Computed values

HfZrO4 in Pc, C on O's site next to W on Hf's site, polar orthorhombic phase, Hf and Zr in alternate (001) planes, charge -2, at a 4-fold site of O, C1 symmetry
functional: RPBE at r2SCAN's lattice
d(C–W) at the defect: 1.880 Å

bare Ru(0001), ordered monolayer of the thiol C18H38S (R-SH → RS* + ½ H2, R = octadecyl), 4.54 molecules per nm², 2 per cell
functional: BEEF-vdW on rev-vdW-DF2 geometries
remark: this kind of calculation missed its lab check; such changes were mostly too negative
coating-induced work function change: -1.76 eV